{"compound": "iridium germanide (IrGe4)", "space_group": "P3_121, #152", "method": "r2SCAN", "density of states within about 0.4 eV of the Fermi level [states/eV per atom]": 0.213}
{"compound": "intermetallic RuNi2Cu2", "space_group": "R-3m, #166", "method": "PET-OMat-S (machine-learned potential)", "volume [Å³/atom]": 11.9}
{"compound": "tin molybdenum oxide (SnMoO4)", "space_group": "I4_1md, #109", "system": "(110)-oriented surface, 4.7 Å film", "method": "PBEsol", "remark": "not the ground state", "net magnetic moment [μB/atom]": 0.00}
{"compound": "ordered Mg0.75Zn0.25O", "space_group": "Imm2, #44", "system": "(100)-oriented surface, 7.0 Å film", "method": "PBEsol", "ionization energy [eV]": 5.16}
{"compound": "lanthanum iridium rhodium germanide (La2Ir4RhGe3)", "space_group": "C222, #21", "system": "Pt_Ir center (site 1 of 3), 1 in 12", "method": "HSEsol", "density of states within about 0.4 eV of the Fermi level [states/eV per atom]": 0.430}
{"compound": "zirconium tin molybdenum selenide (ZrSnMoSe6)", "space_group": "P-31c, #163", "method": "SG4", "remark": "doubtful: it includes the strain energy of another functional's geometry", "energy of mixing from ZrSn2Se6 and ZrMo2Se6 in the P-31c structure [meV/atom]": 45.93}
{"compound": "intermetallic Sc3NiAu2", "space_group": "P4/mmm, #123", "system": "Pt_Ni center, 1 in 4", "method": "AM05", "remark": "doubtful: it includes the strain energy of another functional's geometry", "substitution energy [eV]": -1.49}
{"compound": "KYIn2Cl6", "space_group": "R3", "system": "neutral Cl vacancy (site 1 of 2), 30-atom cell", "method": "PBEsol", "computed widest gap near the Fermi level [eV]": 2.132, "computed gap between filled and empty levels [eV]": 0.416}
{"compound": "Sb2SiTe4", "space_group": "R-3m, #166", "method": "r2SCAN+rVV10", "remark": "doubtful: the gap is so narrow that the bands may be inverted", "mean electron effective mass [m_e]": 0.09}
{"compound": "GeMo2Si9W3", "space_group": "Fmm2, #42", "system": "neutral Va_W center (next to 10 Si), 45-atom cell, from the pure elements", "method": "BEEF-vdW", "remark": "doubtful: it includes the strain energy of another functional's geometry", "formation energy [eV]": 3.31}
{"compound": "hafnium platinum indium antimonide (Hf2Pt2InSb)", "space_group": "I-42d, #122", "system": "(110)-oriented surface, 4.5 Å film", "method": "HSEsol", "computed smallest direct gap [eV]": 0.317}
{"compound": "Rh2P2SeS", "space_group": "P21", "method": "AM05", "remark": "doubtful", "mean electron effective mass [m_e]": 1.09}
{"compound": "strontium gold phosphide (SrAuP)", "space_group": "I4_1md, #109", "method": "PBEsol", "bulk modulus [GPa]": 75}
{"compound": "La2Pt3Sn", "space_group": "P63/mmc", "system": "neutral Pt vacancy (next to 3 Pt), 36-atom cell", "method": "TM", "density of states within about 0.4 eV of the Fermi level [states/eV per atom]": 0.661}
{"compound": "hafnium selenide (Hf3Se)", "space_group": "Cmcm, #63", "system": "Zr_Hf center (15-fold site), 1 in 18", "method": "r2SCAN", "substitution energy [eV]": -0.25}
{"compound": "intermetallic WRu2Ga", "space_group": "P4/mmm, #123", "method": "PBEsol", "density of states within about 0.4 eV of the Fermi level [states/eV per atom]": 0.602}
{"compound": "AlPo2Tl", "space_group": "I4/mcm, #140", "method": "HSE12", "computed smallest direct gap [eV]": 0.558}
{"compound": "KScRu2O6", "space_group": "Imm2", "system": "(100) surface, 5.6 Å film", "method": "HSE06", "electron affinity [eV]": 3.15}
{"compound": "rubidium iodate", "space_group": "Pmn2_1, #31", "system": "F_O center (2-fold site), 1 in 24", "method": "PBEsol", "net spin moment of the cell [μB]": 1, "largest spin moment on one atom [μB]": 0.138}
{"compound": "titanium nickel arsenide (Ti2NiAs)", "space_group": "P2_1/m, #11", "system": "(010)-oriented surface, 3.6 Å film", "method": "HSE06", "computed band gap [eV]": 0.00}
{"compound": "Sr3MnNi2O9", "space_group": "P-3m1", "method": "HSE06", "density of states within about 0.4 eV of the Fermi level [states/eV per atom]": 0.290, "spin polarisation near the Fermi level [%]": 88.60, "largest spin moment on one atom [μB]": 2.940}
{"compound": "CNb4O8Sr2Ta", "space_group": "C2, #5", "system": "far pair", "method": "r2SCAN+SOC", "remark": "doubtful: it includes the strain energy of another functional's geometry", "interaction energy of the pair (negative for attraction) [eV]": 0.195}
{"compound": "barium tantalum oxide (Ba4Ta2O9)", "space_group": "P6_3/m, #176", "system": "Zr_Ta center, 1 in 4", "method": "TASK", "net spin moment of the cell [μB]": 1.004, "largest spin moment on one atom [μB]": 0.455}
{"compound": "Pt6Ga8Si", "space_group": "R-3", "system": "neutral Ga vacancy (11-fold site), 30-atom cell, from the pure elements", "method": "SevenNet-0 (machine-learned potential)", "remark": "doubtful: it relaxed to a cell whose proportions differ from the given one's by over 8%", "formation energy [eV]": 0.85}